{"compound": "(10-10)-oriented Hf5Sc surface", "space_group": "P-62m", "system": "14.3 Å thick", "method": "r2SCAN meta-GGA", "remark": "doubtful: it includes the strain energy of another functional's geometry", "surface energy [J/m²]": 2.1}
{"compound": "(11-20)-oriented Al2NP surface", "space_group": "R3m", "system": "3.4 Å thick", "method": "PET-OMat-S (machine-learned potential)", "surface energy [J/m²]": 0.4}
{"compound": "NaAg2SbS4", "space_group": "I-42m", "system": "(100) surface, 9.1 Å film", "method": "PBE+D3(BJ)", "remark": "doubtful: it includes the strain energy of another functional's geometry", "surface energy [J/m²]": 0.5}
{"compound": "(0001)-oriented ilmenite-type lithium niobate surface", "space_group": "R-3", "system": "4.7 Å thick", "method": "PBE+D2", "remark": "doubtful: it includes the strain energy of another functional's geometry", "surface energy [J/m²]": 0.6}
{"compound": "Al2PAs", "space_group": "Pmn21", "system": "(100) surface, 9.9 Å film", "method": "MACE-MPA-0 (machine-learned potential)", "surface energy [J/m²]": 0.7}
{"compound": "(1 1 0)-oriented SnIn surface", "space_group": "P4/mmm", "system": "7.0 Å thick", "method": "DFT-LDA", "remark": "doubtful: it includes the strain energy of another functional's geometry", "surface energy [J/m²]": 0.6}
{"compound": "SnSiO4", "space_group": "Pmn21", "system": "(100) surface, 8.9 Å film", "method": "CHGNet 0.3.0 (machine-learned potential)", "surface energy [J/m²]": 0.7}
{"compound": "(1 1 0)-oriented NbHf4C5 surface", "space_group": "I4/mmm", "system": "9.1 Å thick", "method": "rev-vdW-DF2", "remark": "doubtful: it includes the strain energy of another functional's geometry", "surface energy [J/m²]": 2.0}
{"compound": "(11-20)-oriented AlGaNP surface", "space_group": "P3m1", "system": "3.5 Å thick", "method": "RPBE", "remark": "doubtful: it includes the strain energy of another functional's geometry", "surface energy [J/m²]": 0.2}
{"compound": "(1 1 0)-oriented zinc-blende mercury selenide surface", "system": "13.0 Å thick", "method": "r2SCAN+rVV10", "remark": "doubtful: it includes the strain energy of another functional's geometry", "surface energy [J/m²]": 0.3}
{"compound": "(11-20)-oriented Ag3Pd surface", "space_group": "P-6m2", "system": "4.2 Å thick", "method": "DFT (PBEsol)", "surface energy [J/m²]": 1.4}
{"compound": "(0 1 0)-oriented W3Ge2Si4 surface", "space_group": "Fmm2", "system": "6.9 Å thick", "method": "DFT (PBE)", "remark": "doubtful: it includes the strain energy of another functional's geometry", "surface energy [J/m²]": 1.8}
{"compound": "(0 0 1)-oriented NbTaSc2O8 surface", "space_group": "Immm", "system": "3.4 Å thick", "method": "revPBE", "remark": "doubtful: it includes the strain energy of another functional's geometry", "surface energy [J/m²]": 0.8}
{"compound": "RuPb2", "space_group": "P42/mnm", "system": "(100) surface, 13.5 Å film", "method": "PW91", "remark": "doubtful: it includes the strain energy of another functional's geometry", "surface energy [J/m²]": 0.9}
{"compound": "(1 0 0)-oriented InAg3 surface", "space_group": "C2/m", "system": "5.0 Å thick", "method": "PET-OMat-S (machine-learned potential)", "surface energy [J/m²]": 0.6}
{"compound": "Co6Pd", "space_group": "C2/m", "system": "(100) surface, 8.4 Å film", "method": "DFT (PBE)", "surface energy [J/m²]": 2.1}